Computed values

PET-OMAD-S (machine-learned potential) predicts that tetragonal BiCdSrH (P4/nmm, No. 129) has a ΔHf of -0.50 eV atom⁻¹.

SevenNet-l3i5 (machine-learned potential) predicts that tetragonal Cd2NiCo2CuFe2 (P-4m2, No. 115) (remark: doubtful: it relaxed to a cell whose proportions differ from the given one's by over 8%) has an elastic stiffness constant C44 of 55.96 GPa, a maximum zone-centre phonon frequency ω_max of the modelled cell of 222.6 cm^-1, a Poisson's ratio from the Hill-averaged bulk and shear moduli of 0.418, a speed of sound (longitudinal, polycrystalline) of 4.289 km/s, a S-wave velocity of the polycrystalline material of 1.613 km/s and a Debye temperature ΘD from the average sound velocity of 228.1 K.

DFT-PBEsol predicts that LaLuO3 (P2/c) (2 + 2 superlattice) has a mean electronic dielectric constant ε∞ of 4.814 and a direction-averaged n(0) of 2.194.

LAK predicts that tetragonal FeCoYSi2 (I-4m2, No. 119) has an atomic volume of 14.9 Å³ per atom.

AM05 predicts that Cr2Ga (I4/mmm) has a ΔHf of -0.08 eV atom⁻¹.

r2SCAN+D3(BJ)+SOC gives YSiGe (P6/mmm) (4 + 4 superlattice) a density of states N(E) averaged over approximately EF ± 0.4 eV of 0.488 states/eV per atom.

LDA (VWN) predicts that rhombohedral IrCoLiSi (R-3m, No. 166) (2 + 2 superlattice) has a density of states N(E) averaged over approximately EF ± 0.4 eV of 0.571 states/eV per atom.

PET-OMat-S+D3(BJ) (machine-learned potential) gives orthorhombic AlTlPSb (Pmm2, No. 25) a compression modulus of 53 GPa.

DFT-PBEsol gives monoclinic Sn4Pb2S4TeSe (Cm, No. 8) (2 + 2 superlattice) a ΔHf of -0.41 eV atom⁻¹.

DFT-r2SCAN predicts that TaTi (P-6m2) (1 + 1 superlattice) has a density ρ of 10.61 g/cc, an average nearest-neighbor distance ⟨dNN⟩ of 2.921 Å, an a-axis lattice constant of 2.921 Å, a unit-cell edge length c of 4.847 Å, an avg. distance from Ti to its 12 NNs of 2.937 Å and an avg. distance from Ta to its 12 NNs of 2.937 Å.

DFT-r2SCAN predicts that VWIr4 (P2/m) (1 + 1 superlattice) has an atomic volume of 14.3 Å³ per atom.

MACE-MPA-0 (machine-learned potential) gives monoclinic Al2Pd4CaSr (P21/m, No. 11) (2 + 2 superlattice) a Voigt–Reuss–Hill shear modulus of 19.82 GPa, a Hill Young's modulus EH of 51.93 GPa, a Poisson's ratio from the Hill-averaged bulk and shear moduli of 0.310, a speed of sound (longitudinal, polycrystalline) of 3.512 km/s, a S-wave velocity of the polycrystalline material of 1.843 km/s and a Debye temperature ΘD from the average sound velocity of 220.4 K.